Calculated properties

With HSE06 on r2SCAN geometries, we obtain for an O atom (bonded to 3 In and 1 Zn; 3.43 Å from the defect) at an O vacancy (charge +2; the missing O was bonded to 1 In and 2 Ga; nearest metals Ga at 2.2 Å, In at 2.5 Å, Ga at 2.7 Å, Ga at 3.2 Å and In at 3.7 Å) in amorphous InGaZnO4 (cooled at 3 K/ps) (remark: such values missed their lab check; a learned potential made the glass; includes a lasting rearrangement of the glass; the sign means little, as η is near 1) a ¹⁷O quadrupolar coupling constant C_Q of 2.56 MHz.